Formula	Symmetry	Case	Functional	Remark	Result
chalcopyrite MgSiAs2	I-42d	-	DFT-r2SCAN	-	static permittivity 10.8
Pd7V	I4/mmm	-	DFT-HSE06	-	lowest optical phonon at the zone centre (negative if imaginary) 77.96 cm⁻¹
In3As2	P-3m1	-	DFT-HSE06	-	density of states within about 0.2 eV of the Fermi level 0.292 states/eV per atom
ordered Cs0.5Rb0.5K0.5Na0.5S	Pmm2	-	DFT (LDA)	-	energy of mixing from CsRbNa2S2 and CsRbK2S2 in the P4mm structure 26.16 meV/atom
ZrSi3C4	P-4m2	constrained to the TiSi3C4 lattice	M08-SO	-	calculated band gap 3.80 eV
V3C2N	Immm	(001) biaxial strain, ε = +0.5%	HISS	-	volume 8.5 Å³ per atom
ZnPd3	P-6m2	-	rSCAN	-	calculated band gap 0.00 eV
InCdAsS	R3m	-	DFT-HSE06	-	calculated band gap 0.66 eV
BiBa2K2Sb	P-4m2	-	DFT (LDA)	-	calculated smallest direct gap 0.916 eV
Zn2CdMg2PbSe6	Cm	-	DFT-PBEsol	-	static permittivity 11.9
wurtzite ZnSe	P63mc	at 4 GPa	DFT-PBEsol	-	change in volume -5.294 %
GaIn6As3Sb4	Cm	at 2 gigapascals	CHGNet 0.3.0 (machine-learned potential)	doubtful: it relaxed to a cell whose proportions differ from the given one's by over 8%; without LO-TO splitting	top optical phonon 176 cm⁻¹
KTlBr2	P4/mmm	-	DFT-r2SCAN	-	density 4.557 g/cm³; mean distance to the nearest neighbour 3.322 Å; mean distance from K to its 6 nearest neighbours 3.324 Å; mean distance from Tl to its 6 nearest neighbours 3.324 Å
Si2C3	C2/m	-	DFT-HSE06	-	lattice constant a 15.57 Å; lattice constant b 2.996 Å; lattice constant c 4.373 Å; density 3.126 g/cm³; mean distance to the nearest neighbour 1.722 Å; β of the conventional cell 106.2 °
Nb4AsP3	C2	-	mBEEF	doubtful: it includes the strain energy of another functional's geometry	energy of formation -0.92 eV per atom
AuPt4	C2/m	-	PET-OMat-S (machine-learned potential)	-	volume 16.0 Å³ per atom